Compound & Space group & Functional & Remark & Formation energy [eV per atom] \\
\hline
GaY$_{2}$BSb$_{4}$ & Pm, No. 6 & PET-MAD-S 1.6 (machine-learned potential) & - & -0.42 \\
Fe$_{5}$Co$_{2}$Pt$_{3}$ & P4/mmm, No. 123 & MACE-MPA-0 (machine-learned potential) & - & -0.12 \\
Co$_{3}$Cu$_{4}$Ti & P3m1, No. 156 & DFT (PBEsol) & - & 0.11 \\
copper gallium oxide (CuGaO$_{2}$) & Cmmm, No. 65 & WC & doubtful: it includes the strain energy of another functional's geometry & -1.08 \\